## HfSn$_{3}$S$_{7}$Se, 2D slab, lattice fixed to that of TiSn$_{3}$S$_{7}$Se
AM05 results
ionization energy: 6.34 eV

## Bi$_{2}$TeSe (P3m1), under biaxial strain of +2% in the (0001) plane, other dimensions fixed
PBE+D3(BJ) results
remark: doubtful: the gap is so narrow that the bands may be crossed or inverted
calculated band gap: 0.05 eV

## GaAl$_{3}$N$_{4}$ (P3m1), +1.5% equibiaxial strain in (0001)
PBEsol results
remark: without LO-TO splitting
highest zone-center phonon: 792 cm⁻¹

## NbTi3O8 (Cm)
PBEsol results
density: 4.122 g/cm³
mean distance to the nearest neighbour: 1.872 Å
lattice constant a: 12.15 Å
lattice constant b: 3.817 Å
lattice constant c: 6.604 Å
β of the conventional cell: 106.5 °

## PZT 50/50 (Pmm2), -0.75% equibiaxial strain in (100)
PBE results
longest distance from Pb to its first shell of neighbours: 2.631 Å
strain normal to the (100) plane: 0.589 %

## Ba$_{2}$TiSnO$_{6}$ (Pmm2), -0.75% equibiaxial strain in (001)
PBE results
longest distance from Ti to its first shell of neighbours: 2.042 Å
strain normal to the (001) plane: 0.686 %

## CoCu$_{3}$Al$_{5}$ (P2/m)
SevenNet-0 (machine-learned potential) results
remark: without LO-TO splitting
highest zone-center phonon: 391 cm⁻¹

## Hf$_{3}$V$_{3}$Al$_{6}$C$_{10}$ (P$\bar{3}$m1)
PBEsol results
volume: 10.8 Å³ per atom